rev-vdW-DF2 gives Mo1 Se1 Te3 W1 (P3m1, No. 156) (-1.5% isotropic strain within the (0001) plane) a softest optical mode frequency at q = 0 (negative if unstable) of 25.16 cm-1.